Calculated properties

At the LDA (VWN) level, orthorhombic MnFe2Ni (Pmmm) (remark: doubtful) shows a density of states within about 0.2 eV of the Fermi level of 1.083 states/eV per atom, a mean Fermi velocity of 2.725 10⁵ m/s, a spin polarisation near the Fermi level of -18.00 % and a largest spin moment on one atom of 1.937 μB.

According to DFT (PBEsol), Hf2Zr3CN4 (R-3m) (+1% biaxial strain in the (0001) plane, other dimensions held) has a density of states within about 0.2 eV of the Fermi level of 0.321 states/eV per atom, an energy relative to the unstrained cell of 4.302 meV/atom and a mean in-plane stress, positive in tension of 6.035 GPa.

According to DFT (PBE), hexagonal CoCu (P-6m2) (+0.8% biaxial strain in the (10-10) plane) has a density of states within about 0.2 eV of the Fermi level of 0.973 states/eV per atom, a mean Fermi velocity of 3.304 10⁵ m/s, a spin polarisation near the Fermi level of -65.53 %, a largest spin moment on one atom of 1.621 μB, an energy relative to the unstrained cell of 1.146 meV/atom and a mean in-plane stress, positive in tension of 2.196 GPa.

According to GFN1-xTB (tight binding), Ge7Si (Cm) has a density of states within about 0.2 eV of the Fermi level of 0.042 states/eV per atom.

At the DFT-LDA level, rhombohedral TaNb3C2N2 (R-3m) (+1.6% biaxial strain in the (0001) plane) shows a density of states within about 0.2 eV of the Fermi level of 0.414 states/eV per atom.

At the r2SCAN meta-GGA level, VOSe (Cmmm) shows a density of states within about 0.2 eV of the Fermi level of 0.308 states/eV per atom, a spin polarisation near the Fermi level of 81.62 % and a largest spin moment on one atom of 1.537 μB.

According to DFT (PBEsol), trigonal Sb2GaAs3 (P3m1) (on the lattice of In2GaAs3) has a density of states within about 0.2 eV of the Fermi level of 0.409 states/eV per atom.

At the r2SCAN meta-GGA level, trigonal Au3In2 (P-3m1) shows a density of states within about 0.2 eV of the Fermi level of 0.274 states/eV per atom.

At the DFT (PBEsol) level, monoclinic Ni4SiGe3 (Pm) (+3% biaxial strain in the (010) plane) shows a density of states within about 0.2 eV of the Fermi level of 0.355 states/eV per atom.

According to r2SCAN meta-GGA, cubic In2O (Pn-3m) has a density of states within about 0.2 eV of the Fermi level of 0.409 states/eV per atom.

According to DFT (PBE), W3Ge2Si4 (Cm) (+2.25% biaxial strain in the (001) plane, other dimensions held) has a density of states within about 0.2 eV of the Fermi level of 0.192 states/eV per atom, an energy relative to the unstrained cell of 21.35 meV/atom and a mean in-plane stress, positive in tension of 10.13 GPa.

At the DFT (PBE) level, hexagonal Mn2CoFeGe2 (P-6m2) shows a density of states within about 0.2 eV of the Fermi level of 0.728 states/eV per atom, a spin polarisation near the Fermi level of 1.93 % and a largest spin moment on one atom of 2.318 μB.